Relaxed structures from a DFT study of these cases:
- a 2-atom Mn cluster on bare GaAs(110)
- a single Mn adatom on bare GaAs(110)
- a 3-atom Mn cluster on bare GaAs(110)
- a 4-atom Mn cluster on bare GaAs(110)
- a 5-atom Mn cluster on bare GaAs(110)
- a 6-atom Mn cluster on bare GaAs(110)

They can include metastable forms and reference structures, such as a clean host or a free molecule. Learned potentials proposed many of the starting structures, and made any amorphous part.

A slab (As30Ga30Mn3, net moment 5 μB), relaxed in r2SCAN+rVV10 with the first 24 atoms held:
63
Lattice="11.9803 0 0 0 11.2952 0 0 0 27" pbc="T T F"
As 1.997 1.584 2
As 5.99 1.584 2
As 9.984 1.584 2
As 1.997 7.231 2
As 5.99 7.231 2
As 9.984 7.231 2
Ga 0 0.396 2.671
Ga 3.993 0.396 2.671
Ga 7.987 0.396 2.671
Ga 0 6.044 2.671
Ga 3.993 6.044 2.671
Ga 7.987 6.044 2.671
Ga 1.997 2.787 4.159
Ga 5.99 2.787 4.159
Ga 9.984 2.787 4.159
As 0 4.21 4.238
As 3.993 4.21 4.238
As 7.987 4.21 4.238
Ga 1.997 8.434 4.159
Ga 5.99 8.434 4.159
Ga 9.984 8.434 4.159
As 0 9.858 4.238
As 3.993 9.858 4.238
As 7.987 9.858 4.238
As 2.012 1.423 6.237
As 5.992 1.395 6.19
As 9.98 1.363 6.175
Ga 0.073 5.644 6.222
Ga 3.986 5.652 6.249
Ga 7.904 5.677 6.193
As 2.007 7.128 6.263
As 5.955 7.127 6.265
As 9.983 7.089 6.25
Ga 7.97 11.232 6.289
Ga 0.022 11.271 6.26
Ga 3.997 11.253 6.27
Ga 10.003 2.751 8.163
As 7.964 4.229 8.197
Ga 5.947 2.689 8.258
Ga 2.053 2.802 8.287
As 0.053 4.255 8.251
As 4.033 4.253 8.266
As 4.017 9.837 8.294
As 11.958 9.886 8.3
Mn 10.038 5.772 8.45
Ga 1.983 8.417 8.403
Ga 6.099 8.419 8.404
Ga 9.869 8.564 8.371
As 7.952 10.005 8.371
Ga 3.894 0.415 9.822
Ga 0.041 0.483 9.83
Ga 4.069 6.072 9.912
As 6.005 1.424 10.377
As 9.923 1.618 10.384
As 1.987 1.703 10.516
Ga 8.028 5.677 10.538
As 2.069 7.248 10.549
As 10.048 7.196 10.464
Ga 0.216 5.654 10.595
As 6.083 7.205 10.554
Mn 7.752 3.123 10.725
Ga 7.95 10.923 10.851
Mn 10.368 4.037 11.134

A slab (As30Ga30Mn3, net moment 5 μB), relaxed in r2SCAN+rVV10 with the first 24 atoms held:
63
Lattice="11.9803 0 0 0 11.2952 0 0 0 27" pbc="T T F"
As 1.997 1.584 2
As 5.99 1.584 2
As 9.984 1.584 2
As 1.997 7.231 2
As 5.99 7.231 2
As 9.984 7.231 2
Ga 0 0.396 2.671
Ga 3.993 0.396 2.671
Ga 7.987 0.396 2.671
Ga 0 6.044 2.671
Ga 3.993 6.044 2.671
Ga 7.987 6.044 2.671
Ga 1.997 2.787 4.159
Ga 5.99 2.787 4.159
Ga 9.984 2.787 4.159
As 0 4.21 4.238
As 3.993 4.21 4.238
As 7.987 4.21 4.238
Ga 1.997 8.434 4.159
Ga 5.99 8.434 4.159
Ga 9.984 8.434 4.159
As 0 9.858 4.238
As 3.993 9.858 4.238
As 7.987 9.858 4.238
Ga 3.973 0.03 6.196
As 1.967 1.425 6.221
As 6 1.405 6.203
Ga 3.978 5.645 6.232
Ga 8.03 5.63 6.243
As 6.012 7.022 6.181
As 1.98 7.066 6.21
As 9.97 1.442 6.251
Ga 11.975 5.629 6.25
As 9.998 7.108 6.266
Ga 7.99 11.271 6.268
Ga 11.954 11.289 6.251
Ga 6.033 8.466 8.13
As 3.999 9.86 8.146
As 4.015 4.244 8.213
As 7.96 4.193 8.249
Ga 1.985 8.429 8.244
Ga 2.093 2.748 8.292
Ga 5.936 2.742 8.25
Ga 9.985 2.772 8.346
As 0.04 4.186 8.256
Ga 9.923 8.543 8.308
As 0.011 9.921 8.298
As 7.955 10.006 8.351
Ga 11.865 6.049 9.779
Ga 8.081 6.053 9.776
Ga 0.048 0.465 9.928
Mn 3.965 5.76 10.182
Ga 4.127 11.202 10.31
As 2.219 1.465 10.424
As 5.986 1.555 10.387
As 1.924 7.172 10.411
As 6.027 7.248 10.378
As 9.97 7.317 10.501
As 10.1 1.736 10.57
Mn 3.869 8.683 10.635
Ga 8.256 0.135 10.691
Mn 6.448 9.748 10.92
Ga 4.236 3.288 11.124

A slab (As30Ga30Mn3, net moment 5 μB), relaxed in PBEsol with the first 24 atoms held:
63
Lattice="11.9803 0 0 0 11.2952 0 0 0 27" pbc="T T F"
As 1.997 1.584 2
As 5.99 1.584 2
As 9.984 1.584 2
As 1.997 7.231 2
As 5.99 7.231 2
As 9.984 7.231 2
Ga 0 0.396 2.671
Ga 3.993 0.396 2.671
Ga 7.987 0.396 2.671
Ga 0 6.044 2.671
Ga 3.993 6.044 2.671
Ga 7.987 6.044 2.671
Ga 1.997 2.787 4.159
Ga 5.99 2.787 4.159
Ga 9.984 2.787 4.159
As 0 4.21 4.238
As 3.993 4.21 4.238
As 7.987 4.21 4.238
Ga 1.997 8.434 4.159
Ga 5.99 8.434 4.159
Ga 9.984 8.434 4.159
As 0 9.858 4.238
As 3.993 9.858 4.238
As 7.987 9.858 4.238
As 2.028 1.408 6.23
As 5.96 1.408 6.23
As 9.984 1.374 6.181
Ga 3.993 5.626 6.25
Ga 0.011 5.716 6.188
Ga 7.976 5.716 6.188
As 9.984 7.115 6.245
Ga 0.035 11.28 6.239
Ga 7.953 11.28 6.239
As 2.029 7.106 6.252
As 5.958 7.106 6.252
Ga 3.994 11.205 6.318
Ga 9.984 2.85 8.117
As 0.03 4.283 8.171
As 7.957 4.283 8.171
As 0.057 9.79 8.21
As 7.93 9.789 8.21
Ga 1.974 2.783 8.274
Ga 6.013 2.783 8.274
As 3.993 4.204 8.267
Ga 2.139 8.44 8.348
Ga 5.849 8.44 8.349
Ga 9.984 8.424 8.341
As 3.993 10.045 8.458
Ga 0.193 0.333 9.743
Ga 7.794 0.333 9.742
Ga 3.993 6.049 9.852
As 9.984 1.337 10.218
Ga 0.111 5.796 10.229
Ga 7.876 5.796 10.229
As 2.019 7.256 10.516
As 5.968 7.256 10.517
As 9.984 7.286 10.516
As 1.781 1.864 10.57
As 6.207 1.863 10.57
Mn 8.402 3.284 10.626
Mn 11.566 3.284 10.626
Ga 3.994 0.047 10.928
Mn 9.984 5.047 11.409

A slab (As30Ga30Mn3, net moment 5 μB), relaxed in rev-vdW-DF2 with the first 24 atoms held:
63
Lattice="11.9803 0 0 0 11.2952 0 0 0 27" pbc="T T F"
As 1.997 1.584 2
As 5.99 1.584 2
As 9.984 1.584 2
As 1.997 7.231 2
As 5.99 7.231 2
As 9.984 7.231 2
Ga 0 0.396 2.671
Ga 3.993 0.396 2.671
Ga 7.987 0.396 2.671
Ga 0 6.044 2.671
Ga 3.993 6.044 2.671
Ga 7.987 6.044 2.671
Ga 1.997 2.787 4.159
Ga 5.99 2.787 4.159
Ga 9.984 2.787 4.159
As 0 4.21 4.238
As 3.993 4.21 4.238
As 7.987 4.21 4.238
Ga 1.997 8.434 4.159
Ga 5.99 8.434 4.159
Ga 9.984 8.434 4.159
As 0 9.858 4.238
As 3.993 9.858 4.238
As 7.987 9.858 4.238
As 9.983 1.388 6.221
Ga 0.013 5.692 6.237
Ga 7.973 5.692 6.237
As 2.027 1.421 6.275
As 5.959 1.421 6.275
Ga 3.993 5.611 6.291
As 2.027 7.106 6.289
As 5.959 7.106 6.289
As 9.983 7.11 6.281
Ga 0.034 11.274 6.274
Ga 7.952 11.274 6.274
Ga 3.993 11.198 6.358
Ga 9.983 2.847 8.197
As 0.023 4.296 8.272
As 7.964 4.296 8.272
As 0.052 9.791 8.274
As 7.934 9.791 8.274
Ga 1.972 2.772 8.37
Ga 6.015 2.772 8.37
As 3.993 4.212 8.352
Ga 2.14 8.429 8.421
Ga 5.847 8.429 8.422
Ga 9.983 8.396 8.419
As 3.993 10.054 8.528
Ga 0.214 0.297 9.883
Ga 7.773 0.296 9.883
Ga 3.993 6.041 10.002
As 9.984 1.343 10.319
Ga 0.109 5.806 10.359
Ga 7.878 5.806 10.358
As 2.017 7.291 10.648
As 5.97 7.29 10.648
As 1.821 1.842 10.702
As 6.166 1.842 10.702
As 9.983 7.319 10.66
Mn 8.366 3.276 10.841
Mn 11.601 3.276 10.841
Ga 3.994 11.204 11.127
Mn 9.984 5.066 11.617

A slab (As30Ga30Mn3, net moment 5 μB), relaxed in PBEsol with the first 24 atoms held:
63
Lattice="11.9803 0 0 0 11.2952 0 0 0 27" pbc="T T F"
As 1.997 1.584 2
As 5.99 1.584 2
As 9.984 1.584 2
As 1.997 7.231 2
As 5.99 7.231 2
As 9.984 7.231 2
Ga 0 0.396 2.671
Ga 3.993 0.396 2.671
Ga 7.987 0.396 2.671
Ga 0 6.044 2.671
Ga 3.993 6.044 2.671
Ga 7.987 6.044 2.671
Ga 1.997 2.787 4.159
Ga 5.99 2.787 4.159
Ga 9.984 2.787 4.159
As 0 4.21 4.238
As 3.993 4.21 4.238
As 7.987 4.21 4.238
Ga 1.997 8.434 4.159
Ga 5.99 8.434 4.159
Ga 9.984 8.434 4.159
As 0 9.858 4.238
As 3.993 9.858 4.238
As 7.987 9.858 4.238
Ga 7.892 5.737 6.128
As 9.985 1.342 6.169
As 2.011 1.418 6.239
As 6.006 1.385 6.209
Ga 0.055 5.651 6.239
Ga 3.977 5.667 6.247
As 9.981 7.113 6.242
As 1.997 7.14 6.272
As 5.941 7.161 6.279
Ga 0.025 11.246 6.281
Ga 7.984 11.193 6.329
Ga 4.006 11.254 6.271
Ga 10 2.747 8.142
As 7.929 4.221 8.067
Ga 5.897 2.698 8.272
Ga 2.044 2.799 8.286
As 0.023 4.282 8.315
As 4.009 4.288 8.272
Mn 9.969 5.744 8.295
As 4.044 9.828 8.288
As 11.949 9.853 8.335
Ga 1.995 8.416 8.423
Ga 6.127 8.434 8.434
Ga 9.868 8.469 8.445
As 7.995 10.017 8.473
Ga 3.986 0.448 9.774
Ga 0.108 0.523 9.781
Ga 4.094 6.114 9.92
Mn 7.947 3.024 10.305
As 5.965 1.637 10.525
As 2.062 1.72 10.515
As 10.091 1.801 10.478
Mn 10.282 4.302 10.546
Ga 7.871 5.503 10.471
As 10.072 6.884 10.463
As 6.118 7.216 10.577
As 2.111 7.297 10.597
Ga 0.447 5.496 10.707
Ga 8.001 11.16 10.908

A slab (As30Ga30Mn3, net moment 5 μB), relaxed in rev-vdW-DF2 with the first 24 atoms held:
63
Lattice="11.9803 0 0 0 11.2952 0 0 0 27" pbc="T T F"
As 1.997 1.584 2
As 5.99 1.584 2
As 9.984 1.584 2
As 1.997 7.231 2
As 5.99 7.231 2
As 9.984 7.231 2
Ga 0 0.396 2.671
Ga 3.993 0.396 2.671
Ga 7.987 0.396 2.671
Ga 0 6.044 2.671
Ga 3.993 6.044 2.671
Ga 7.987 6.044 2.671
Ga 1.997 2.787 4.159
Ga 5.99 2.787 4.159
Ga 9.984 2.787 4.159
As 0 4.21 4.238
As 3.993 4.21 4.238
As 7.987 4.21 4.238
Ga 1.997 8.434 4.159
Ga 5.99 8.434 4.159
Ga 9.984 8.434 4.159
As 0 9.858 4.238
As 3.993 9.858 4.238
As 7.987 9.858 4.238
As 6.007 1.401 6.249
As 9.981 1.355 6.204
Ga 7.899 5.694 6.195
As 2.011 1.438 6.285
Ga 0.057 5.627 6.284
Ga 3.983 5.652 6.291
As 1.997 7.136 6.304
As 9.982 7.102 6.29
As 5.952 7.157 6.312
Ga 0.026 11.248 6.312
Ga 4.004 11.255 6.302
Ga 7.981 11.19 6.36
Ga 9.997 2.734 8.225
As 7.945 4.245 8.218
As 4.035 9.825 8.335
Ga 5.917 2.684 8.365
Ga 2.046 2.799 8.383
As 0.018 4.288 8.397
As 4.024 4.3 8.36
As 11.948 9.868 8.394
Mn 9.986 5.8 8.453
Ga 1.984 8.399 8.488
Ga 6.135 8.429 8.496
Ga 9.857 8.496 8.522
As 7.981 10.052 8.542
Ga 3.952 0.392 9.911
Ga 0.102 0.493 9.936
Ga 4.102 6.122 10.065
Mn 7.909 3.055 10.547
As 5.939 1.613 10.639
As 10.052 1.779 10.578
As 10.094 6.951 10.622
As 2.057 1.724 10.66
Mn 10.293 4.306 10.747
Ga 7.885 5.569 10.692
As 6.114 7.29 10.713
As 2.117 7.352 10.721
Ga 0.484 5.501 10.91
Ga 7.955 11.05 11.095

A slab (As30Ga30Mn4), relaxed in r2SCAN+rVV10 with the first 24 atoms held:
64
Lattice="11.9803 0 0 0 11.2952 0 0 0 27" pbc="T T F"
As 1.997 1.584 2
As 5.99 1.584 2
As 9.984 1.584 2
As 1.997 7.231 2
As 5.99 7.231 2
As 9.984 7.231 2
Ga 0 0.396 2.671
Ga 3.993 0.396 2.671
Ga 7.987 0.396 2.671
Ga 0 6.044 2.671
Ga 3.993 6.044 2.671
Ga 7.987 6.044 2.671
Ga 1.997 2.787 4.159
Ga 5.99 2.787 4.159
Ga 9.984 2.787 4.159
As 0 4.21 4.238
As 3.993 4.21 4.238
As 7.987 4.21 4.238
Ga 1.997 8.434 4.159
Ga 5.99 8.434 4.159
Ga 9.984 8.434 4.159
As 0 9.858 4.238
As 3.993 9.858 4.238
As 7.987 9.858 4.238
As 1.988 1.331 6.142
As 5.996 1.395 6.181
Ga 3.965 5.695 6.196
Ga 8.045 5.674 6.224
As 1.981 7.106 6.248
As 6.004 7.058 6.204
As 9.985 1.419 6.254
Ga 0.011 5.641 6.259
As 10.021 7.118 6.259
Ga 4.007 11.24 6.266
Ga 11.948 11.229 6.282
Ga 8.005 11.27 6.268
Ga 5.954 2.942 8.05
Ga 2.054 2.722 8.082
As 11.96 4.179 8.249
As 3.949 4.314 8.19
As 8.021 4.252 8.22
Ga 5.959 8.459 8.208
Ga 9.959 8.484 8.341
As 0.058 9.838 8.332
As 3.973 9.912 8.308
As 7.954 9.913 8.294
Ga 9.963 2.699 8.371
Ga 2.068 8.323 8.405
Ga 8.036 6.055 9.835
Ga 11.873 0.413 9.889
As 6.097 1.745 10.148
Ga 11.804 5.852 10.217
As 2.042 1.608 10.348
Mn 1.725 4.273 10.303
As 5.945 7.14 10.345
Ga 4.147 11.271 10.433
Ga 4.04 5.578 10.489
As 2.004 7.062 10.527
As 9.934 7.314 10.536
Ga 7.984 11.213 10.458
As 9.888 1.549 10.578
Mn 4.194 3.067 10.987
Mn 6.034 9.52 11.234
Mn 6.023 0.61 12.347

A slab (As30Ga30Mn4, net moment 18 μB), relaxed in r2SCAN+rVV10 with the first 24 atoms held:
64
Lattice="11.9803 0 0 0 11.2952 0 0 0 27" pbc="T T F"
As 1.997 1.584 2
As 5.99 1.584 2
As 9.984 1.584 2
As 1.997 7.231 2
As 5.99 7.231 2
As 9.984 7.231 2
Ga 0 0.396 2.671
Ga 3.993 0.396 2.671
Ga 7.987 0.396 2.671
Ga 0 6.044 2.671
Ga 3.993 6.044 2.671
Ga 7.987 6.044 2.671
Ga 1.997 2.787 4.159
Ga 5.99 2.787 4.159
Ga 9.984 2.787 4.159
As 0 4.21 4.238
As 3.993 4.21 4.238
As 7.987 4.21 4.238
Ga 1.997 8.434 4.159
Ga 5.99 8.434 4.159
Ga 9.984 8.434 4.159
As 0 9.858 4.238
As 3.993 9.858 4.238
As 7.987 9.858 4.238
As 6.013 7.002 6.145
Ga 3.942 0.025 6.221
Ga 8.046 0.019 6.211
Ga 3.975 5.638 6.231
As 1.987 7.073 6.221
As 10 7.068 6.209
Ga 0.003 11.289 6.242
As 5.998 1.41 6.285
As 1.966 1.471 6.259
As 10.019 1.463 6.252
Ga 0.001 5.62 6.265
Ga 8.035 5.593 6.279
Ga 5.992 8.354 8.143
As 3.979 4.169 8.197
As 3.946 9.876 8.216
As 8.045 9.862 8.209
Ga 9.92 2.822 8.332
Ga 6.11 2.922 8.288
As 11.95 4.292 8.333
Ga 10.008 8.335 8.316
Ga 1.935 8.446 8.264
As 11.941 9.901 8.266
Ga 1.957 2.791 8.369
As 8.037 4.36 8.351
Mn 6.009 11.234 8.811
Ga 3.859 5.992 9.74
Ga 0.001 0.432 9.881
Ga 11.876 6.188 9.929
As 6.028 6.941 10.205
Ga 3.837 0.132 10.543
Ga 8.208 0.142 10.521
As 1.958 1.649 10.545
As 10.042 1.684 10.512
As 5.995 1.822 10.49
As 2.027 7.332 10.487
As 9.815 7.289 10.508
Ga 8.096 5.229 10.836
Mn 7.522 8.931 10.801
Mn 4.619 8.955 10.812
Mn 6.048 10.934 11.75

A slab (As30Ga30Mn4), relaxed in r2SCAN+rVV10 with the first 24 atoms held:
64
Lattice="11.9803 0 0 0 11.2952 0 0 0 27" pbc="T T F"
As 1.997 1.584 2
As 5.99 1.584 2
As 9.984 1.584 2
As 1.997 7.231 2
As 5.99 7.231 2
As 9.984 7.231 2
Ga 0 0.396 2.671
Ga 3.993 0.396 2.671
Ga 7.987 0.396 2.671
Ga 0 6.044 2.671
Ga 3.993 6.044 2.671
Ga 7.987 6.044 2.671
Ga 1.997 2.787 4.159
Ga 5.99 2.787 4.159
Ga 9.984 2.787 4.159
As 0 4.21 4.238
As 3.993 4.21 4.238
As 7.987 4.21 4.238
Ga 1.997 8.434 4.159
Ga 5.99 8.434 4.159
Ga 9.984 8.434 4.159
As 0 9.858 4.238
As 3.993 9.858 4.238
As 7.987 9.858 4.238
As 10.013 6.938 6.117
Ga 0.004 0.045 6.203
Ga 3.988 0.033 6.245
Ga 7.952 0.074 6.205
As 9.986 1.446 6.243
Ga 7.979 5.596 6.244
As 1.988 7.007 6.172
As 5.992 7.034 6.21
As 1.999 1.469 6.264
As 5.961 1.496 6.266
Ga 0.03 5.51 6.326
Ga 3.996 5.609 6.251
Ga 9.922 8.361 8.018
Ga 1.99 8.434 8.116
As 7.95 9.904 8.145
As 8.086 4.192 8.221
Ga 5.978 8.395 8.235
As 11.936 9.889 8.167
Ga 6.033 2.873 8.344
As 3.946 4.237 8.294
As 4.033 9.934 8.258
Ga 10.101 2.742 8.35
Ga 1.892 2.768 8.386
As 11.978 4.325 8.449
Ga 3.995 6.125 9.814
Mn 9.827 10.311 9.846
Ga 8.095 5.726 10.131
Ga 4.267 0.42 10.357
As 6.082 7.138 10.439
As 2.104 7.487 10.447
As 9.722 7.657 10.441
Mn 2.463 10.048 10.356
As 2.028 1.542 10.527
As 10.034 1.515 10.494
As 6.023 1.996 10.615
Ga 0.104 0.023 10.677
Mn 11.948 8.744 10.71
Ga 7.78 0.348 10.796
Mn 7.604 9.127 10.779
Ga 11.786 5.465 10.929

A slab (As30Ga30Mn4, net moment 18 μB), relaxed in r2SCAN+rVV10 with the first 24 atoms held:
64
Lattice="11.9803 0 0 0 11.2952 0 0 0 27" pbc="T T F"
As 1.997 1.584 2
As 5.99 1.584 2
As 9.984 1.584 2
As 1.997 7.231 2
As 5.99 7.231 2
As 9.984 7.231 2
Ga 0 0.396 2.671
Ga 3.993 0.396 2.671
Ga 7.987 0.396 2.671
Ga 0 6.044 2.671
Ga 3.993 6.044 2.671
Ga 7.987 6.044 2.671
Ga 1.997 2.787 4.159
Ga 5.99 2.787 4.159
Ga 9.984 2.787 4.159
As 0 4.21 4.238
As 3.993 4.21 4.238
As 7.987 4.21 4.238
Ga 1.997 8.434 4.159
Ga 5.99 8.434 4.159
Ga 9.984 8.434 4.159
As 0 9.858 4.238
As 3.993 9.858 4.238
As 7.987 9.858 4.238
Ga 3.956 0.033 6.209
Ga 8.02 0.033 6.209
As 1.961 1.444 6.246
As 10.014 1.445 6.248
Ga 3.944 5.647 6.22
Ga 8.033 5.646 6.22
As 5.988 7.01 6.16
As 1.961 7.075 6.234
As 10.016 7.074 6.233
As 5.988 1.44 6.272
Ga 11.979 5.569 6.311
Ga 11.978 11.265 6.251
Ga 5.991 8.415 8.129
As 3.915 4.17 8.172
As 8.066 4.168 8.17
As 3.939 9.898 8.204
As 8.042 9.899 8.205
Ga 1.863 2.799 8.324
Ga 10.118 2.8 8.326
Ga 5.99 2.891 8.317
Ga 1.954 8.376 8.332
Ga 10.026 8.376 8.33
As -0.001 9.878 8.296
As 0.001 4.386 8.425
Mn 5.988 11.225 8.861
Ga 3.815 5.962 9.744
Ga 8.165 5.961 9.74
Ga 0 0.424 9.905
As 5.991 6.927 10.216
Ga 3.806 0.168 10.549
Ga 8.176 0.167 10.547
As 1.941 1.681 10.519
As 10.041 1.683 10.522
As 5.991 1.857 10.521
As 2.195 7.448 10.58
As 9.787 7.444 10.575
Mn 4.468 8.946 10.826
Mn 7.518 8.944 10.83
Ga 0 5.583 10.961
Mn 5.991 10.926 11.747

A slab (As30Ga30Mn4), relaxed in r2SCAN+rVV10 with the first 24 atoms held:
64
Lattice="11.9803 0 0 0 11.2952 0 0 0 27" pbc="T T F"
As 1.997 1.584 2
As 5.99 1.584 2
As 9.984 1.584 2
As 1.997 7.231 2
As 5.99 7.231 2
As 9.984 7.231 2
Ga 0 0.396 2.671
Ga 3.993 0.396 2.671
Ga 7.987 0.396 2.671
Ga 0 6.044 2.671
Ga 3.993 6.044 2.671
Ga 7.987 6.044 2.671
Ga 1.997 2.787 4.159
Ga 5.99 2.787 4.159
Ga 9.984 2.787 4.159
As 0 4.21 4.238
As 3.993 4.21 4.238
As 7.987 4.21 4.238
Ga 1.997 8.434 4.159
Ga 5.99 8.434 4.159
Ga 9.984 8.434 4.159
As 0 9.858 4.238
As 3.993 9.858 4.238
As 7.987 9.858 4.238
As 9.988 1.349 6.113
Ga 3.978 0.007 6.23
As 1.988 1.425 6.216
As 5.989 1.419 6.224
Ga 0.02 5.722 6.177
As 9.948 7.026 6.177
Ga 0.012 11.253 6.23
Ga 7.963 5.591 6.289
Ga 4.016 5.654 6.274
As 2.02 7.116 6.265
As 6.012 7.127 6.303
Ga 7.978 11.252 6.275
As 11.95 4.191 8.097
Ga 10.051 2.519 8.225
Ga 9.9 8.406 8.158
As 11.895 9.855 8.231
Ga 2.005 2.807 8.257
Ga 6.043 2.756 8.295
As 8.085 4.141 8.29
As 4.029 4.233 8.302
As 3.94 9.918 8.256
Ga 1.93 8.455 8.367
Ga 6.048 8.583 8.366
As 8.067 10.034 8.416
Ga 11.337 0.487 9.689
Ga 3.847 0.46 9.843
Ga 3.874 6.118 9.851
Mn 8.709 0.734 10.157
Ga 0.054 5.647 10.193
As 6.052 1.37 10.339
As 9.842 7.134 10.312
As 1.704 1.531 10.407
Mn 11.664 3.038 10.45
Mn 9.533 4.571 10.428
As 1.854 7.229 10.512
As 5.718 7.518 10.54
Ga 7.431 5.875 10.658
Ga 9.472 9.625 11.055
Mn 7.33 3.289 11.204
As 9.632 2.497 11.823

A slab (As30Ga30Mn4), relaxed in PBEsol with the first 24 atoms held:
64
Lattice="11.9803 0 0 0 11.2952 0 0 0 27" pbc="T T F"
As 1.997 1.584 2
As 5.99 1.584 2
As 9.984 1.584 2
As 1.997 7.231 2
As 5.99 7.231 2
As 9.984 7.231 2
Ga 0 0.396 2.671
Ga 3.993 0.396 2.671
Ga 7.987 0.396 2.671
Ga 0 6.044 2.671
Ga 3.993 6.044 2.671
Ga 7.987 6.044 2.671
Ga 1.997 2.787 4.159
Ga 5.99 2.787 4.159
Ga 9.984 2.787 4.159
As 0 4.21 4.238
As 3.993 4.21 4.238
As 7.987 4.21 4.238
Ga 1.997 8.434 4.159
Ga 5.99 8.434 4.159
Ga 9.984 8.434 4.159
As 0 9.858 4.238
As 3.993 9.858 4.238
As 7.987 9.858 4.238
As 10.024 6.94 6.138
As 1.974 6.96 6.142
Ga 3.992 0.045 6.227
Ga 0.001 0.103 6.153
Ga 7.955 0.098 6.186
As 5.984 7.034 6.235
As 2.008 1.493 6.269
As 5.96 1.515 6.28
As 9.975 1.486 6.259
Ga 0.011 5.47 6.344
Ga 3.999 5.571 6.277
Ga 7.971 5.594 6.264
Ga 2.02 8.375 8.073
Ga 10.068 8.357 8.06
As 8.038 9.87 8.093
As 4.042 9.9 8.199
As 0.073 10.02 8.184
As 3.901 4.22 8.34
As 8.055 4.158 8.26
Ga 5.998 8.39 8.28
Ga 1.836 2.74 8.429
Ga 10.106 2.731 8.413
Ga 5.968 2.836 8.413
As 11.961 4.346 8.504
Ga 3.912 6.306 9.625
Ga 8.007 5.994 9.845
Mn 9.799 10.258 9.788
Mn 2.228 10.169 9.95
Ga 4.207 0.206 10.312
Mn 11.896 8.735 10.328
As 1.973 1.405 10.519
As 9.932 1.416 10.493
As 6.012 7.193 10.549
As 9.751 7.627 10.5
As 2.101 7.702 10.511
Mn 7.696 9.013 10.482
Ga 7.711 0.178 10.634
As 5.938 1.827 10.637
Ga 11.955 11.236 10.687
Ga 11.947 5.676 10.93

A slab (As30Ga30Mn4), relaxed in rev-vdW-DF2 with the first 24 atoms held:
64
Lattice="11.9803 0 0 0 11.2952 0 0 0 27" pbc="T T F"
As 1.997 1.584 2
As 5.99 1.584 2
As 9.984 1.584 2
As 1.997 7.231 2
As 5.99 7.231 2
As 9.984 7.231 2
Ga 0 0.396 2.671
Ga 3.993 0.396 2.671
Ga 7.987 0.396 2.671
Ga 0 6.044 2.671
Ga 3.993 6.044 2.671
Ga 7.987 6.044 2.671
Ga 1.997 2.787 4.159
Ga 5.99 2.787 4.159
Ga 9.984 2.787 4.159
As 0 4.21 4.238
As 3.993 4.21 4.238
As 7.987 4.21 4.238
Ga 1.997 8.434 4.159
Ga 5.99 8.434 4.159
Ga 9.984 8.434 4.159
As 0 9.858 4.238
As 3.993 9.858 4.238
As 7.987 9.858 4.238
Ga 0.013 0.051 6.229
Ga 7.953 0.08 6.233
As 10.015 6.937 6.152
As 1.982 7.008 6.216
Ga 3.99 0.018 6.287
As 2.008 1.492 6.313
As 5.954 1.512 6.317
As 9.992 1.465 6.284
Ga 4.003 5.595 6.303
Ga 7.971 5.576 6.296
As 5.996 7.051 6.267
Ga 0.03 5.479 6.382
Ga 9.928 8.333 8.112
Ga 1.99 8.414 8.212
As 7.965 9.93 8.238
As 8.083 4.188 8.31
As 4.041 9.935 8.336
As 11.931 9.923 8.259
Ga 10.103 2.731 8.442
As 3.934 4.249 8.389
Ga 5.986 8.359 8.373
Ga 1.864 2.767 8.489
Ga 6.024 2.855 8.463
As 11.965 4.363 8.566
Ga 3.985 6.201 9.901
Mn 9.82 10.282 9.938
Ga 8.118 5.68 10.318
Mn 2.413 10.168 10.265
Ga 4.284 0.4 10.559
As 9.999 1.473 10.602
As 9.757 7.684 10.587
Mn 11.961 8.79 10.617
As 2.008 1.549 10.664
As 6.101 7.173 10.661
As 2.166 7.673 10.67
Mn 7.673 9.108 10.713
As 6.026 2.046 10.799
Ga 0.076 11.291 10.838
Ga 7.727 0.284 10.912
Ga 11.857 5.571 11.103

A slab (As30Ga30Mn4, net moment 8 μB), relaxed in PBEsol with the first 24 atoms held:
64
Lattice="11.9803 0 0 0 11.2952 0 0 0 27" pbc="T T F"
As 1.997 1.584 2
As 5.99 1.584 2
As 9.984 1.584 2
As 1.997 7.231 2
As 5.99 7.231 2
As 9.984 7.231 2
Ga 0 0.396 2.671
Ga 3.993 0.396 2.671
Ga 7.987 0.396 2.671
Ga 0 6.044 2.671
Ga 3.993 6.044 2.671
Ga 7.987 6.044 2.671
Ga 1.997 2.787 4.159
Ga 5.99 2.787 4.159
Ga 9.984 2.787 4.159
As 0 4.21 4.238
As 3.993 4.21 4.238
As 7.987 4.21 4.238
Ga 1.997 8.434 4.159
Ga 5.99 8.434 4.159
Ga 9.984 8.434 4.159
As 0 9.858 4.238
As 3.993 9.858 4.238
As 7.987 9.858 4.238
Ga 3.934 0.112 6.148
Ga 8.046 0.112 6.148
As 5.99 6.981 6.148
As 1.964 7.032 6.212
As 10.017 7.032 6.212
As 1.951 1.514 6.28
As 5.99 1.462 6.285
As 10.03 1.514 6.28
Ga 0 5.529 6.33
Ga 3.951 5.607 6.264
Ga 8.029 5.607 6.264
Ga 0 11.29 6.258
Ga 5.99 8.355 8.107
As 3.859 9.907 8.091
As 8.121 9.907 8.091
Ga 5.99 2.878 8.34
As 3.96 4.233 8.296
As 8.021 4.233 8.296
Ga 1.915 8.305 8.303
Ga 10.065 8.306 8.303
As 0 9.865 8.265
Ga 1.905 2.811 8.431
Ga 10.075 2.811 8.431
As 0 4.377 8.484
Mn 5.99 11.123 8.479
Ga 0 0.404 9.879
Ga 4.108 5.999 9.966
Ga 7.872 6 9.966
Mn 4.603 8.699 10.15
Mn 7.377 8.699 10.149
As 5.99 1.455 10.347
Ga 3.781 11.183 10.366
Ga 8.199 11.183 10.367
As 2.334 7.508 10.545
As 9.647 7.508 10.545
As 2.006 1.546 10.553
As 9.974 1.546 10.553
Ga 0 5.858 10.829
As 5.99 6.784 11.285
Mn 5.99 10.56 11.416
